At the r²SCAN+U level, the VCa$_{2}$O$_{3}$ (10$\bar{1}$0) surface (P$\bar{3}$m1, no. 164) (CaO-terminated, with VO beneath, from the bulk band edges) shows an electron affinity (EA) of 1.31 eV.

At the r2SCAN level, the (101) surface of La(H2PO2)3 (P-1) (ending in H (out of H2O) over PO, H, H, H, HO (out of H2O) and PO, from the bulk band edges) shows an electron affinity (EA) of 1.11 eV.

According to r2SCAN, the (101) surface of Ga2GeS (I-42d) (ending in half a plane of Ga over S, Ga and Ge, from the bulk band edges) has an electron affinity (EA) of 3.84 eV.

According to HSE06, the Mg$_{2}$Te$_{3}$O$_{8}$ (201) surface (C2/c, no. 15) (terminated by Te (out of MgTe), with O, O, O, O, Mg (out of MgTe), Te, MgTe, O, O, O, O, O, O, O, O, MgTe and Te beneath, from the bulk band edges) has an electron affinity (EA) of 2.12 eV.

According to r²SCAN+U, the beta-NiB$_{4}$O$_{7}$ (100) surface (O-terminated, with B beneath, from the bulk band edges) has an electron affinity (EA) of 6.19 eV.

At the r2SCAN level, the alpha-V$_{2}$Mg$_{2}$O$_{7}$ (001) surface (terminated by O (out of MgVO), with a half layer of O, MgV (out of MgVO) and O beneath, from the bulk band edges) shows an electron affinity (EA) of 4.98 eV.

According to HSE06, the (100) surface of AgBF4 (Pnma) (ending in F over 2 F (out of 3 F), B, F (out of 3 F), Ag and F, from the bulk band edges) has an electron affinity (EA) of 5.11 eV.

At the r2SCAN level, the Hf$_{3}$SiO$_{8}$ (112) surface (I$\bar{4}$2m, no. 121) (O-terminated, with O and 2 O beneath, from the bulk band edges) shows an electron affinity (EA) of 2.32 eV.

At the HSE06 level, the Tl$_{6}$SCl$_{4}$ (101) surface (P4/mnc, no. 128) (Cl-terminated, with Tl beneath, from the bulk band edges) shows an electron affinity (EA) of 2.96 eV.

At the HSE06 level, the Bi$_{2}$Mn$_{2}$Ba (101) surface (I4/mmm, no. 139) (Bi-terminated, with Mn beneath, from the bulk band edges) shows an electron affinity (EA) of 3.87 eV.

At the r2SCAN level, the (100) surface of Ba2ZrF8 (Pnma) (ending in Ba over 2 F, from the bulk band edges) shows an electron affinity (EA) of 0.90 eV.

At the r2SCAN level, the AgB$_{3}$O$_{5}$ (100) surface (Pna2$_{1}$, no. 33) (O-terminated, with O and B beneath, from the bulk band edges) shows an electron affinity (EA) of 5.30 eV.